Within ωB97X-D3(BJ), gaseous IrCp(CO)2 is found to have a net dipole moment of 3.57 D.

the gas-phase dissociation RuCpEt(CO)2 → RuEt(CO)2 + Cp was studied in ωB97M-V//ωB97X-D3(BJ) (remark: not checked against measurements), where its 0 K bond dissociation energy equals 3.74 eV.

Within transition-state theory on r²SCAN+rVV10, the reaction [C5H7O2]* + MoO2Cl2 → Cl* + [C5H7O2]MoO2Cl* at a full inhibitor layer of acetylacetone (enol) (bound by Hacac → C5H7O2* + ½ H2; 2.7 per nm²) on Co(0001) (clean surface) (1.47 nm² periodic slab, gas held at 10 Pa) (remark: not checked against measurements; a structure isn't fully relaxed; from a constrained structure, not a true saddle; the adsorbed precursor is ionized, so this holds only at about one per cell; the product can fall back, so it assumes a further step that takes 1 s; with estimated vibrations) is found to have a base-10 logarithm of the per-site net rate in s⁻¹ at 250 °C, assuming no competing reactions of -9.1, a base-10 logarithm of the per-site net rate in s⁻¹ at 400 °C, assuming no competing reactions of -10.0 and a base-10 logarithm of the per-site net rate in s⁻¹ at 550 °C, assuming no competing reactions of -10.6.

An ordered monolayer of the silanetriol C18H40O3Si (O-H* + R-Si(OH)3 → O-Si(OH)2R* + H2O, R = octadecyl) on hydroxyl-covered (0001) plane of α-phase Al$_2$O$_3$ with 15.3 × 10¹⁴ bridging OH groups per cm² (Γ = 3.41 molecules nm⁻², 2/cell) was studied in rev-vdW-DF2 (remark: this kind of calculation missed its lab check; such tilts were far too large; the silanes aren't cross-linked), where its avg. tail tilt vs. surface normal equals 51 deg.

Within ωB97M-V/SMD//B3LYP-D4, the second transition state in the aqueous cleavage of the Si-N bond of Si(SiH3)(NH2)2-NHSiH3 (a cluster model of silicon-rich nitride) by water (helped by H3PO4) (3 further explicit waters, etchant at 1 mol/L, associative path; at this point: 2 H transfers) is found to have a Si(central)–N(leaving) Wiberg index of 0.83, a partial charge on the central Si from IAO population analysis of 1.35 e and a net atomic charge of the leaving N from IAO population analysis of -1.16 e.

An ordered monolayer of the phosphonic acid C6H6F9O3P (R-PO(OH)2 → RPO3H* + ½ H2, R = 1H,1H,2H,2H-perfluorohexyl) on adsorbate-free W(110) surface (Γ = 2.36 molecules nm⁻², 1/cell) was studied in BEEF-vdW on rev-vdW-DF2 geometries (remark: this kind of calculation missed its lab check; such changes were mostly too negative), where its work function difference (coated minus uncoated) equals -1.60 eV.

Within a collision-limit estimate on ωB97M(2)//PBE0-D3(BJ), the gas-phase reaction CuI → Cu + I (remark: not checked against measurements) is found to have a log10 of the upper limit to the high-pressure-limit rate constant (s⁻¹) at 200 °C of -15.9, a log10 of the upper limit to the high-pressure-limit rate constant (s⁻¹) at 300 °C of -10.6 and a log10 of the upper limit to the high-pressure-limit rate constant (s⁻¹) at 400 °C of -6.9.

Within r²SCAN-D4//PBE0-D3(BJ), the gas-phase reaction BCl2I → BClI + Cl (remark: not checked against measurements) is found to have a bond dissociation enthalpy, ΔH_298 of 473.3 kJ/mol.

Within ωB97M-V//ωB97X-D3(BJ), the gas-phase dissociation Si(NEtMe)(OMe)2 → Si(NEtMe)(OMe) + OCH3 (remark: not checked against measurements) is found to have a 0 K bond dissociation energy of 2.58 eV.

A Mg interstitial in cubic diamond (C) (neutral defects at 1e20 cm⁻³) was studied in HSE06 (partly with r²SCAN force constants) + T-matrix and Boltzmann transport (remark: the same calculation in r2SCAN missed its lab check; from a small supercell, whose images affect the defect strongly), where its relative reduction in κ$_{ph}$ (300 K) equals 78 % and its extra thermal resistivity at T = 300 K equals 1.3 m K/kW.

Ni3P in I-4 (r2SCAN structure) was studied in HSE06, where its ρλ along the a axis at constant λ equals 22.1 ×10⁻¹⁶ Ω m², its c-axis ρ₀λ figure of merit in the constant-mean-free-path approximation equals 10.7 ×10⁻¹⁶ Ω m² and its ρ×λ figure of merit (constant mean free path, from the isotropic average of the conductivity tensor) equals 16.3 ×10⁻¹⁶ Ω m².

Within ωB97M-V//ωB97X-D3(BJ), the gas-phase dissociative ionization e⁻ + Ir(Me-amd)(CO)2 → Ir(CO)2⁺ + Me-amd + 2 e⁻ (Me-amd: N,N'-dimethylacetamidinato) (remark: not checked against measurements; a ground state's spin is unsure) is found to have a thermodynamic threshold energy at 0 K of 12.66 eV.

dissociative electron capture by gaseous SiBrI$_3$ to give SiI$_3$ + Br⁻ was studied in r²SCAN-D4//ωB97X-D3(BJ) (remark: not checked against measurements), where its thermodynamic threshold energy at 0 K equals 0.13 eV.

Within PBEsol, polar Pca2₁ ZrO$_2$ containing Be on 9.38% of cation sites together with compensating O-site vacancies on 4.69% of O sites (fully relaxed, single Zr$_{29}$Be$_3$O$_{61}$ SQS) (remark: not checked against measurements; a more distorted form of the stress-free polar phase is lower) is found to have an ε$_∞$ (mean) of 5.20.

SiBr$_2$CH$_3$(a) → SiBrCH$_3$(a) + Br(a) on the Si-terminated (111) face of TiSi$_2$, Strukturbericht C54 was studied in rev-vdW-DF2, where its Si-Br bond length in the transition state (breaking bond) equals 3.09 angstrom, its rigid-slab imaginary frequency at the first-order saddle point, given as a positive number equals 24 cm-1, its q$_{Bader}$(ads) at the TS equals -0.63 e and its ZPE correction to E$_a$,fwd equals -0.01 eV.

Within transition-state theory on r²SCAN+rVV10, the reaction Si-F + HCl → Si-Cl + HF of one molecule with one Si-F bond in fluorine-doped silicate glass (SiOF) with 7 at% F (Si$_{36}$F$_8$O$_{68}$ supercell) (single site chosen for low product energy, bond length: 1.58 Å, attacked Si coordination: 1 F + 3 O, leaving F coordination: 1 Si) (remark: not checked against measurements; the glass is a bond-switching model; may be several orders of magnitude too high; no tunnelling or back reaction) is found to have a log10(k/s⁻¹) at 25 °C, with the molecule already next to the bond of -19.3 and a log10 per-bond rate (s⁻¹, equilibrated with 1 bar of gas, 25 °C) of -19.6.